Computed values

compound; case; functional; remark; result
gas-phase dissociative electron attachment e⁻ + Rh(MeCp)(C2H4)2 → Rh(C2H4)2 + MeCp⁻; -; PBE0-D3(BJ)//ωB97X-D3(BJ); not checked against measurements; thermochemical threshold energy at 0 K 1.77 eV
La-substituted wurtzite AlN (33.3% cation-site substitution); (0001) growth plane, +2% biaxial strain, one quasi-random Al32La16N48 simulation cell, free of domain walls; r²SCAN+rVV10; not checked against measurements; "piezoelectric constant e33 1.33 C/m²; piezoelectric constant e31 -0.71 C/m²; piezoelectric constant e15 -0.66 C/m²; piezoelectric constant e31,f of a clamped film -1.28 C/m²"
zinc blende GeSi; indium incorporated on the silicon sublattice, ordered structure, -1 charge state, electron-phonon scattering neglected; PBEsol (partly with r²SCAN force constants) + T-matrix and Boltzmann transport; "the same calculation in r2SCAN missed its lab check on dopants that give free carriers; the real, disordered material conducts heat much less well"; "lattice thermal conductivity at 300 K (1e17 defects/cm³) 107 W/(m K); lattice thermal conductivity at 300 K (1e18 defects/cm³) 99.7 W/(m K); lattice thermal conductivity at 300 K (1e19 defects/cm³) 78.2 W/(m K); lattice thermal conductivity at 300 K (1e20 defects/cm³) 44.2 W/(m K); lattice thermal conductivity at 300 K (1e21 defects/cm³) 18.3 W/(m K)"
NiCl2(10-14); reaction Ni* + Cl* + H2O(g) → Ni(OH)* + HCl(g) at a top Ni atom (originally bonded to 5 Cl), 1.44 nm² cell; HSE06-D3(BJ)//r²SCAN+rVV10; not checked against measurements; reaction energy of the ligand's uptake 0.41 eV
Si; substitutional yttrium, net magnetization 0 μB (q = +1), 1 μB (q = 0); DFT-r2SCAN; such barriers missed their lab check, and real ones can be far lower; classical capture barrier from the configuration-coordinate curves (hole capture at charge 0) 0.01 eV
conversion of HF and Si(OH)(SiH3)3 to SiF(OH)(SiH3)2 and SiH4 in an aqueous medium; 1 M undissociated species in pure water, implicit solvent only; DLPNO-CCSD(T)/CBS//B3LYP-D4 plus ωB97M-V/SMD solvation; "checked against only a few measurements; the continuum hydrates HF too weakly"; Gibbs energy of reaction at 25 °C -126.3 kJ/mol
Ru(0001), with a quarter layer of O in hcp hollows (2×2); Al atom (bonded to 2 C, and to O and Ru of the surface) of intact adsorbed AlMe3, coverage 0.99 per nm²; RPBE ΔSCF on r²SCAN+rVV10 geometries; "not checked against measurements; partly dissociated, with a bond stretched by over 18%; at best metastable, as a reacted form is lower"; core-level Al 2p3/2 binding-energy shift (relative to Al bonded to 3 C in gaseous AlMe3, after adding the adsorbate-free surface's work function) -0.85 eV
bare W(110) slab; "(cyclopentadienyl)tris(dimethylamido)zirconium adsorbed on a full inhibitor layer of aniline (bound by aniline → C6H6N* + ½ H2; 2.0 per nm²), less one molecule per cell,, 1.48 nm² supercell"; transition-state theory on rev-vdW-DF2//r²SCAN+rVV10; "not checked against measurements; with estimated vibrations"; "Arrhenius activation energy of molecular desorption (250 °C) 1.32 eV; log10 of the rate constant of molecular desorption in s⁻¹ (150 °C) 8.4; log10 of the rate constant of molecular desorption in s⁻¹ (250 °C) 11.4"
polar orthorhombic (Pca21) Hf0.5Zr0.5O2 with La on 12.5% of the cation sites and Nb on 12.5% of the cation sites; zero stress, single Hf12Zr12La4Nb4O64 SQS, single domain, axis 1 ∥ long axis, axis 3 ∥ P (fluorite reference); DFT-PBEsol; "not checked against measurements; linear only in small strains"; piezoelectric constant d33,f of a clamped film (along c) -19.97 pm/V
non-crystalline In-Ga oxide of metal composition In:Ga = 3:1; "O atom (bonded to 2 In and 1 Ga; 2.78 Å from the defect) at interstitial H (charge +1; as a hydroxyl; nearest metals In at 2.5 Å, In at 2.7 Å, In at 2.7 Å, In at 2.9 Å and In at 3.0 Å)"; DFT-r2SCAN; "such values missed their lab check; a learned potential made the glass; includes a lasting rearrangement of the glass"; "quadrupole coupling C_Q of ¹⁷O 5.16 MHz; field-gradient asymmetry η 0.62"
theta-Al2Cu; cobalt incorporated on the copper sublattice; DFT-r2SCAN; not checked against measurements; "relaxation volume -3.6 Å³; slope of the formation energy with tensile biaxial strain in the (001) plane 14 meV/%; slope of the formation energy with tensile strain under uniaxial stress along [100] 5 meV/%"
gas-phase dissociative ionization e⁻ + Cu(acac)(SMe2) → Cu(SMe2) + acac⁺ (rearranged) + 2 e⁻; acac: acetylacetonato; ωB97M-V//ωB97X-D3(BJ); not checked against measurements; thermochemical threshold energy at 0 K 12.45 eV
unsaturated bond on a Si atom bonded to three other Si atoms, close to the interface of SiO2 on Si(001), model 3; 0.8 Å into the Si from interface 2, total charge 0, reaction: Si• + H2 → Si-H + H; RPBE; "one path at one site in one model; a doubtful saddle; no saddle lies above both ends; the same calculation in HSE06 missed its lab check"; energy of the transition state relative to the neutral dangling bond alone and H2 in the gas 1.77 eV
non-crystalline In-Zn oxide of metal composition In:Zn = 1:1; "O atom (neighbours Zn at 2.02 Å (which has 4 O), In at 2.18 Å (6 O), In at 2.19 Å (5 O), In at 2.23 Å (6 O); 2.67 Å from the defect) at interstitial H (charge -1; as H on metal; nearest metals Zn at 1.7 Å, Zn at 1.8 Å, In at 2.2 Å, Zn at 3.3 Å and Zn at 3.3 Å)"; HSE06 ΔSCF on r²SCAN geometries; "not checked against measurements; a learned potential made the glass; usually not the lowest form at this charge; includes a lasting rearrangement of the glass; without the cell's charged background, about 0.2 eV higher per unit of positive charge"; core-level O 1s binding-energy shift (relative to its element's mean in the defect-free film) -0.53 eV
rutile cell of 12 TiO2 formula units with 2 Ti replaced with Nd and 1 O atom removed; most stable configuration found, cell and ions fully relaxed, P1 symmetry, ideal rutile axes (a ≤ b); DFT (LDA); "not checked against measurements; the rutile cell is partly reconstructed; the rutile cell can't hold a distortion that may lower it; an anion lies between two sites, so this means little; the cell is polar, so this may be a frozen ferroelectric's response; undoped rutile TiO2 comes out much too soft; includes local shifts around the defects"; ionic polarization from formal charges 23.4 μC/cm²
amorphous indium gallium zinc oxide with an atomic ratio of In:Ga:Zn = 2:1:2; "O atom (bonded to 2 Ga and 1 Zn; 2.59 Å from the defect) at interstitial H (charge -1; as H on metal; nearest metals Zn at 1.6 Å, In at 2.1 Å, Zn at 2.5 Å, Ga at 2.5 Å and Zn at 3.2 Å)"; HSE06 on r²SCAN geometries; "such values missed their lab check; a learned potential made the glass; usually not the lowest form at this charge; includes a lasting rearrangement of the glass"; quadrupole coupling C_Q of ¹⁷O 5.92 MHz